Calculated properties

Ni$_{5}$GeAs$_{2}$, thin film exposing the (001) face, about 11 Å thick (on the ordered crystal's own axes); OFR2; electronic density of states near the Fermi level (within about 0.2 eV) 0.608 states/eV per atom
hexagonal IrRhZn$_{4}$Si$_{2}$ (P$\bar{6}$m2); HISS; electronic density of states near the Fermi level (within about 0.2 eV) 0.145 states/eV per atom
orthorhombic PtPd$_{5}$Cu$_{6}$ (Cmmm), (010) slab, 18.9 Å film; HSE06 (remark: doubtful); electronic density of states near the Fermi level (within about 0.2 eV) 0.323 states/eV per atom
tetragonal BaZn$_{2}$Sb$_{2}$ (P4/nmm), (100) slab, 12.6 Å film; BEEF-vdW (remark: doubtful); electronic density of states near the Fermi level (within about 0.2 eV) 0.384 states/eV per atom